DFT results

* La2PbI2 (P-3m1): optB88-vdW calculated gap between filled and empty levels 0.174 eV
* Li₂Cu₂TeO₆ (C2/m), Na at the Li position, substitution level 1/8: DFT-r2SCAN substitution energy 0.51 eV